Simulation summary

| Formula | Symmetry | Functional | Result | measured |
|---|---|---|---|---|
| CeNiBr6 | P-31m | r²SCAN+U+rVV10 shifted to the HSE06 gap | refractive index at long wavelengths 2.07; electronic permittivity 4.29; refractive index at 589 nm 2.25; birefringence at long wavelengths 0.192; birefringence at 589 nm 0.296; onset of direct absorption at 1 per μm 2.47 eV | - |
| NH4PbI3 | Pnma | r²SCAN+rVV10 shifted to the HSE06 gap | refractive index at long wavelengths 2.23; electronic permittivity 4.97; refractive index at 589 nm 2.38; birefringence at long wavelengths 0.055; birefringence at 589 nm 0.070; Abbe number 11 | - |
| MgTe | P4/nmm | r²SCAN+rVV10 shifted to the HSE06 gap | refractive index at long wavelengths 2.42; electronic permittivity 5.84; refractive index at 589 nm 2.58; birefringence at long wavelengths 0.051; birefringence at 589 nm 0.051; onset of direct absorption at 1 per μm 3.22 eV | - |
| AlTi2O4 | I-4 | r²SCAN+U shifted to the HSE06 gap | refractive index at long wavelengths 2.78; electronic permittivity 7.71; refractive index at 589 nm 1.73; onset of direct absorption at 1 per μm 1.18 eV; calculated onset above band gap 0.03 eV; onset of direct absorption at 10 per μm 1.29 eV | - |
| TlSiF5 | Imm2 | r²SCAN shifted to the HSE06 gap | refractive index at long wavelengths 1.47; electronic permittivity 2.16; refractive index at 589 nm 1.48; birefringence at long wavelengths 0.006; birefringence at 589 nm 0.006; Abbe number 48 | - |
| LaAuTe2 | Pbcm | r²SCAN+rVV10 shifted to the HSE06 gap | refractive index at long wavelengths 3.53; electronic permittivity 12.5; refractive index at 589 nm 4.48; birefringence at long wavelengths 0.310; birefringence at 589 nm 0.558; onset of direct absorption at 1 per μm 1.38 eV | - |
| RbNbH2Cl8 | P-1 | r²SCAN+rVV10 shifted to the HSE06 gap | refractive index at long wavelengths 1.86; electronic permittivity 3.47; refractive index at 589 nm 1.95; birefringence at long wavelengths 0.056; birefringence at 589 nm 0.058; Abbe number 12 | - |
| La2ThS5 | Pnma | r²SCAN shifted to the HSE06 gap | refractive index at long wavelengths 2.63; electronic permittivity 6.92; refractive index at 589 nm 2.81; birefringence at long wavelengths 0.030; birefringence at 589 nm 0.032; onset of direct absorption at 1 per μm 2.94 eV | - |
| Sr3ZnO4 | Cmmm | r²SCAN shifted to the HSE06 gap | refractive index at long wavelengths 1.92; electronic permittivity 3.70; refractive index at 589 nm 1.97; birefringence at long wavelengths 0.035; birefringence at 589 nm 0.038; Abbe number 26 | - |
| CdUBr6 | C2/m | r²SCAN+rVV10 shifted to the HSE06 gap | refractive index at long wavelengths 1.87; electronic permittivity 3.51; refractive index at 589 nm 1.92; birefringence at long wavelengths 0.067; birefringence at 589 nm 0.072; Abbe number 28 | - |
| In(NH3)2F3 | C2/m | r²SCAN+rVV10 shifted to the HSE06 gap | refractive index at long wavelengths 1.50; electronic permittivity 2.25; refractive index at 589 nm 1.51; birefringence at long wavelengths 0.017; birefringence at 589 nm 0.019; Abbe number 73 | - |
| Ba2RhPaO6 | Fm-3m | r²SCAN shifted to the HSE06 gap | refractive index at long wavelengths 2.22; electronic permittivity 4.91; refractive index at 589 nm 2.28; Abbe number 25; onset of direct absorption at 1 per μm 3.92 eV; calculated onset above band gap 0.12 eV | - |
| LuMoO4 | C2/c | r²SCAN+U shifted to the HSE06 gap | refractive index at long wavelengths 2.31; electronic permittivity 5.32; refractive index at 589 nm 2.42; birefringence at long wavelengths 0.159; birefringence at 589 nm 0.182; onset of direct absorption at 1 per μm 2.25 eV | - |
| Ba4BiPBr2 | P2/m | r²SCAN shifted to the HSE06 gap+SOC | refractive index at long wavelengths 2.52; electronic permittivity 6.37; refractive index at 589 nm 2.71; birefringence at long wavelengths 0.079; birefringence at 589 nm 0.204; onset of direct absorption at 1 per μm 1.09 eV | - |
| CaMoO4 | C2/m | r²SCAN shifted to the HSE06 gap | refractive index at long wavelengths 1.84; electronic permittivity 3.40; refractive index at 589 nm 1.88; birefringence at long wavelengths 0.038; birefringence at 589 nm 0.042; Abbe number 32 | CaMoO4 (powellite, I41/a): size of the birefringence 0.011 (at 589 nm); CaMoO4 (powellite, tetragonal, I41/a): refractive index 1.974 (at 589 nm) |
| CaHgCl2 | R-3m | r²SCAN+rVV10 shifted to the HSE06 gap | refractive index at long wavelengths 1.90; electronic permittivity 3.62; refractive index at 589 nm 1.98; birefringence at long wavelengths 0.098; birefringence at 589 nm 0.143; Abbe number 14 | - |
| Sr2CoO4 | P21/c | r²SCAN+U shifted to the HSE06 gap | refractive index at long wavelengths 2.02; electronic permittivity 4.07; refractive index at 589 nm 2.14; birefringence at long wavelengths 0.080; birefringence at 589 nm 0.096; Abbe number 9.5 | - |
| Sc2PdPtSb2 | Pm | r²SCAN shifted to the HSE06 gap | refractive index at long wavelengths 3.94; electronic permittivity 15.5; refractive index at 589 nm 4.63; birefringence at long wavelengths 0.007; birefringence at 589 nm 0.017; onset of direct absorption at 1 per μm 1.39 eV | - |
| CsRbBeF4 | P2_1/m | r²SCAN shifted to the HSE06 gap | refractive index at long wavelengths 1.43; electronic permittivity 2.03; refractive index at 589 nm 1.43; birefringence at long wavelengths 0.006; birefringence at 589 nm 0.006; Abbe number 100 | - |
| C16H16N2S2 | P-1 | r²SCAN+rVV10 shifted to the HSE06 gap | refractive index at long wavelengths 1.83; electronic permittivity 3.36; refractive index at 589 nm 1.90; birefringence at long wavelengths 0.323; birefringence at 589 nm 0.373; Abbe number 17 | - |
| Rb3SmTb2S6 | C2/m | r²SCAN+rVV10 shifted to the HSE06 gap | refractive index at long wavelengths 2.16; electronic permittivity 4.65; refractive index at 589 nm 2.26; birefringence at long wavelengths 0.094; birefringence at 589 nm 0.119; Abbe number 15 | - |
| LiAc4AgO8 | Cmmm | r²SCAN shifted to the HSE06 gap | refractive index at long wavelengths 2.12; electronic permittivity 4.51; refractive index at 589 nm 2.29; birefringence at long wavelengths 0.226; birefringence at 589 nm 0.280; onset of direct absorption at 1 per μm 2.19 eV | - |
| BaSi2O2N2 | Cmc21 | r²SCAN shifted to the HSE06 gap | refractive index at long wavelengths 1.86; electronic permittivity 3.44; refractive index at 589 nm 1.88; birefringence at long wavelengths 0.034; birefringence at 589 nm 0.035; Abbe number 53 | - |
| RbLiMg2Cl6 | C2/c | r²SCAN+rVV10 shifted to the HSE06 gap | refractive index at long wavelengths 1.56; electronic permittivity 2.44; refractive index at 589 nm 1.58; birefringence at long wavelengths 0.009; birefringence at 589 nm 0.009; Abbe number 51 | - |
| Ra4TeSe3 | Pmmm | r²SCAN+rVV10 shifted to the HSE06 gap | refractive index at long wavelengths 2.20; electronic permittivity 4.85; refractive index at 589 nm 2.34; birefringence at long wavelengths 0.001; birefringence at 589 nm 0.003; Abbe number 9.8 | - |
| RbCa(NH2)3 | C2/c | r²SCAN shifted to the HSE06 gap | refractive index at long wavelengths 1.63; electronic permittivity 2.66; refractive index at 589 nm 1.66; birefringence at long wavelengths 0.050; birefringence at 589 nm 0.068; Abbe number 31 | - |
| Sr2ZnHfS5 | Cmc2_1 | r²SCAN shifted to the HSE06 gap | refractive index at long wavelengths 2.40; electronic permittivity 5.78; refractive index at 589 nm 2.58; birefringence at long wavelengths 0.113; birefringence at 589 nm 0.197; onset of direct absorption at 1 per μm 2.42 eV | - |
| NaCrP2S6 | P2_1/c | r²SCAN shifted to the HSE06 gap | refractive index at long wavelengths 2.35; electronic permittivity 5.54; refractive index at 589 nm 2.53; birefringence at long wavelengths 0.349; birefringence at 589 nm 0.466; Abbe number 8.0 | - |
| HgCd3Te4 | I-42m | r²SCAN+rVV10 shifted to the HSE06 gap | refractive index at long wavelengths 2.85; electronic permittivity 8.15; refractive index at 589 nm 3.18; birefringence at long wavelengths 0.003; birefringence at 589 nm 0.010; onset of direct absorption at 1 per μm 1.18 eV | - |
| Zn3AsBr3 | Pm | r²SCAN+rVV10 shifted to the HSE06 gap | refractive index at long wavelengths 2.19; electronic permittivity 4.78; refractive index at 589 nm 2.32; birefringence at long wavelengths 0.028; birefringence at 589 nm 0.083; onset of direct absorption at 1 per μm 2.80 eV | - |
| K2NaO(NO2) | I4cm | r²SCAN shifted to the HSE06 gap | refractive index at long wavelengths 1.77; electronic permittivity 3.12; refractive index at 589 nm 1.65; birefringence at long wavelengths 0.130; birefringence at 589 nm 0.376; onset of direct absorption at 1 per μm 1.89 eV | - |
| Ag9GaS6 | P1 | r²SCAN shifted to the HSE06 gap | refractive index at long wavelengths 2.92; electronic permittivity 8.53; refractive index at 589 nm 3.05; birefringence at long wavelengths 0.077; birefringence at 589 nm 0.132; onset of direct absorption at 1 per μm 0.98 eV | - |